At the HSE06 on r2SCAN geometries level, an In atom (bonded to 6 O; 3.66 Å from the defect) at an O vacancy (charge 0; the missing O was bonded to 2 In and 2 Zn; nearest metals Zn at 1.7 Å, In at 1.8 Å, In at 2.1 Å, Zn at 2.9 Å and Zn at 3.5 Å) in amorphous indium-zinc oxide (1:2 In:Zn) (remark: such values missed their lab check, which had only other elements; a learned potential made the glass; it may ionize in a larger cell) shows a QCC C_Q for In-115 of 287 MHz.
At the DFT-r2SCAN level, an In atom (neighbours O at 2.04, 2.08, 2.11, 2.14 and 2.19 Å; nearest metal Ga at 2.93 Å; 3.88 Å from the defect) at an O vacancy (charge +2; the missing O was bonded to 1 In and 2 Ga; nearest metals In at 2.1 Å, Ga at 2.6 Å, Ga at 2.7 Å, Ga at 2.8 Å and Zn at 3.0 Å) in amorphous InGaZnO4 (remark: such values missed their lab check, which had only other elements; a learned potential made the glass; includes a lasting rearrangement of the glass) shows a QCC C_Q for In-115 of 318 MHz and an EFG asymmetry parameter η of 0.27.
At the LAK on r2SCAN geometries level, an In atom (bonded to 5 O and 1 H; to 6 O without the defect; 2.03 Å from the defect) at an O vacancy holding two H (charge +2; as one H on metal and a hydroxyl; the missing O was bonded to 3 In and 1 Ga; nearest metals Ga at 1.7 Å, In at 2.3 Å, In at 2.6 Å, In at 2.9 Å and In at 3.3 Å) in amorphous In-Ga-Zn-O (In:Ga:Zn = 3:1:1) (remark: such values missed their lab check, which had only other elements; a learned potential made the glass) shows a QCC C_Q for In-115 of 198 MHz.
According to HSE06 on r2SCAN geometries, an In atom (bonded to 5 O; 2.17 Å from the defect) at an O vacancy (charge +2; the missing O was bonded to 2 In and 1 Ga; nearest metals In at 2.2 Å, In at 2.5 Å, Ga at 3.0 Å, Ga at 3.1 Å and In at 3.3 Å) in amorphous In-Ga-Zn-O (In:Ga:Zn = 3:1:2) (remark: such values missed their lab check, which had only other elements; a learned potential made the glass; includes a lasting rearrangement of the glass) has a QCC C_Q for In-115 of -363 MHz.
At the LAK on r2SCAN geometries level, an In atom (bonded to 6 O; 2.47 Å from the defect) at interstitial H (charge -1; as a hydroxyl; nearest metals In at 2.5 Å, In at 2.6 Å, In at 2.6 Å, Ga at 2.9 Å and In at 3.0 Å) in amorphous In-Ga-Zn-O (In:Ga:Zn = 1:2:1) (remark: such values missed their lab check, which had only other elements; a learned potential made the glass; it may ionize in a larger cell; metals trap two of the electrons, and in HSE06 such forms are almost never as stable as charge +1; includes a lasting rearrangement of the glass) shows a QCC C_Q for In-115 of -211 MHz.
At the HSE06 on r2SCAN geometries level, an In atom (bonded to 7 O; to 6 O without the defect; 3.91 Å from the defect) at an O vacancy holding one H (charge -1; as H on metal; the missing O was bonded to 3 In and 1 Zn; nearest metals In at 1.7 Å, Zn at 2.1 Å, In at 2.5 Å, In at 2.6 Å and In at 3.4 Å) in amorphous In-Ga-Zn-O (In:Ga:Zn = 5:1:3) (remark: such values missed their lab check, which had only other elements; a learned potential made the glass; it may ionize in a larger cell; metals trap two of the electrons, and in HSE06 such forms are almost never as stable as charge +1) shows a QCC C_Q for In-115 of 155 MHz.
At the HSE06 on r2SCAN geometries level, an In atom (bonded to 5 O at 2.04 to 2.21 Å) in amorphous In-Ga-Zn oxide (In:Ga:Zn = 2:1:1) (defect-free, quenched sample 4) (remark: such values missed their lab check, which had only other elements; a learned potential made the glass) shows a QCC C_Q for In-115 of 256 MHz.
According to HSE06 on r2SCAN geometries, an In atom (bonded to 5 O; to 6 O without the defect; 3.05 Å from the defect) at an O vacancy holding one H (charge -1; as H on metal; the missing O was bonded to 3 In and 1 Ga; nearest metals Ga at 1.7 Å, In at 1.8 Å, In at 2.5 Å, Ga at 3.6 Å and Ga at 3.7 Å) in amorphous indium-gallium oxide (1:1 In:Ga) (remark: such values missed their lab check, which had only other elements; a learned potential made the glass; metals trap two of the electrons, and in HSE06 such forms are almost never as stable as charge +1) has a QCC C_Q for In-115 of -186 MHz.
At the DFT-r2SCAN level, an In atom (bonded to 5 O; 2.77 Å from the defect) at an O vacancy (charge 0; the missing O was bonded to 1 In, 1 Ga and 1 Zn; nearest metals Ga at 1.4 Å, Zn at 1.5 Å, In at 2.8 Å, Ga at 3.3 Å and Zn at 3.5 Å) in amorphous In-Ga-Zn-O (In:Ga:Zn = 1:1:4) (remark: such values missed their lab check, which had only other elements; a learned potential made the glass) shows a QCC C_Q for In-115 of -104 MHz and an EFG asymmetry parameter η of 0.39.
At the DFT-r2SCAN level, an In atom (bonded to 4 O; 3.56 Å from the defect) at interstitial H (charge -1; as a hydroxyl; nearest metals Zn at 2.4 Å, Zn at 2.5 Å, In at 2.7 Å, Zn at 2.9 Å and Zn at 3.3 Å) in amorphous In-Ga-Zn-O (In:Ga:Zn = 5:1:6) (remark: such values missed their lab check, which had only other elements; a learned potential made the glass; it may ionize in a larger cell; metals trap two of the electrons, and in HSE06 such forms are almost never as stable as charge +1) shows a QCC C_Q for In-115 of 136 MHz and an EFG asymmetry parameter η of 0.45.
According to r2SCAN with semicore states, an In atom (bonded to 6 O at 2.10 to 2.49 Å) in amorphous In-Ga-Zn-O (In:Ga:Zn = 2:3:1) (defect-free, quenched sample 1) (remark: such values missed their lab check, which had only other elements; a learned potential made the glass) has a QCC C_Q for In-115 of -203 MHz.
According to HSE06 on r2SCAN geometries, an In atom (bonded to 5 O at 2.09 to 2.27 Å) in amorphous indium-gallium oxide (2:1 In:Ga) (defect-free, quenched sample 1) (remark: such values missed their lab check, which had only other elements; a learned potential made the glass) has a QCC C_Q for In-115 of 256 MHz.
According to DFT-r2SCAN, an In atom (bonded to 5 O; 3.95 Å from the defect) at an O vacancy holding one H (charge +1; as H on metal; the missing O was bonded to 3 In; nearest metals In at 2.0 Å, In at 2.1 Å, In at 2.2 Å, In at 3.7 Å and In at 3.7 Å) in amorphous indium-gallium oxide (3:1 In:Ga) (remark: such values missed their lab check, which had only other elements; a learned potential made the glass) has a QCC C_Q for In-115 of 178 MHz and an EFG asymmetry parameter η of 0.81.
At the DFT-r2SCAN level, an In atom (bonded to 5 O at 2.02 to 2.47 Å) in In2O3 in the amorphous phase (defect-free, quenched sample 2) (remark: such values missed their lab check, which had only other elements; a learned potential made the glass) shows a QCC C_Q for In-115 of -388 MHz and an EFG asymmetry parameter η of 0.69.
According to HSE06 on r2SCAN geometries, an In atom (with a share of the trapped electrons; neighbours O at 2.14, 2.15 and 2.24 Å; nearest metal Zn at 2.52 Å; 1.83 Å from the defect) at an O vacancy holding one H (charge -1; as H on metal; the missing O was bonded to 1 In, 1 Ga and 1 Zn; nearest metals Zn at 1.8 Å, In at 1.8 Å, In at 2.8 Å, In at 2.9 Å and Ga at 3.1 Å) in amorphous In-Ga-Zn-O (In:Ga:Zn = 4:2:3) (remark: such values missed their lab check, which had only other elements; a learned potential made the glass; metals trap two of the electrons, and in HSE06 such forms are almost never as stable as charge +1) has a QCC C_Q for In-115 of -478 MHz and an EFG asymmetry parameter η of 0.33.
At the HSE06 on r2SCAN geometries level, an In atom (bonded to 6 O; 3.20 Å from the defect) at interstitial H (charge -1; as a hydroxyl; nearest metals In at 2.5 Å, Zn at 2.6 Å, In at 2.7 Å, In at 2.7 Å and In at 3.0 Å) in amorphous In-Ga-Zn oxide (In:Ga:Zn = 4:1:1) (remark: such values missed their lab check, which had only other elements; a learned potential made the glass; it may ionize in a larger cell; metals trap two of the electrons, and in HSE06 such forms are almost never as stable as charge +1) shows a QCC C_Q for In-115 of 202 MHz.
According to HSE06 on r2SCAN geometries, an In atom (with a share of the trapped electrons; neighbours O at 2.15, 2.21, 2.23, 2.24 and 2.30 Å; nearest metal In at 2.90 Å; 4.12 Å from the defect) at interstitial H (charge -1; as a hydroxyl; nearest metals In at 2.6 Å, In at 2.6 Å, In at 2.7 Å, Ga at 2.8 Å and In at 2.8 Å) in amorphous In-Ga-Zn-O (In:Ga:Zn = 2:2:1) (remark: such values missed their lab check, which had only other elements; a learned potential made the glass; it may ionize in a larger cell; metals trap two of the electrons, and in HSE06 such forms are almost never as stable as charge +1) has a QCC C_Q for In-115 of 112 MHz and an EFG asymmetry parameter η of 0.68.
According to LAK on r2SCAN geometries, an In atom (bonded to 5 O; 3.96 Å from the defect) at an O vacancy holding two H (charge +2; as one H on metal and a hydroxyl; the missing O was bonded to 3 Ga; nearest metals Ga at 2.0 Å, Ga at 2.2 Å, Ga at 2.6 Å, Ga at 3.2 Å and Ga at 3.4 Å) in amorphous indium-gallium oxide (1:5 In:Ga) (remark: such values missed their lab check, which had only other elements; a learned potential made the glass) has a QCC C_Q for In-115 of -172 MHz.
According to r2SCAN with semicore states, an In atom (bonded to 6 O at 2.10 to 2.29 Å) in amorphous In-Ga-Zn-O (In:Ga:Zn = 10:1:1) (defect-free, quenched sample 4) (remark: such values missed their lab check, which had only other elements; a learned potential made the glass) has a QCC C_Q for In-115 of -139 MHz.
At the HSE06 on r2SCAN geometries level, an In atom (bonded to 6 O at 2.06 to 2.27 Å) in amorphous In-Ga-Zn oxide (In:Ga:Zn = 3:2:1) (defect-free, quenched sample 2) (remark: such values missed their lab check, which had only other elements; a learned potential made the glass; the sign means little, as η is near 1) shows a QCC C_Q for In-115 of -249 MHz.